Q: What does r2SCAN meta-GGA give for an In atom (with a share of the trapped electrons; neighbours O at 2.06, 2.10, 2.24 and 2.60 Å; nearest metal In at 2.78 Å; 4.71 Å from the defect) at interstitial H (charge -1; as a hydroxyl; nearest metals Zn at 2.3 Å, Zn at 2.6 Å, In at 2.9 Å, In at 3.0 Å and In at 3.3 Å) in InGaZnO4 (amorphous, low density, 5.24 g/cm³) (remark: such values missed their lab check, which had only other elements; a learned potential made the glass; metals trap two of the electrons, and in HSE06 such forms are almost never as stable as charge +1; the sign means little, as η is near 1)?
A: The ¹¹⁵In nuclear quadrupole coupling constant (C_Q) is -226 MHz and the EFG asymmetry parameter η is 0.96.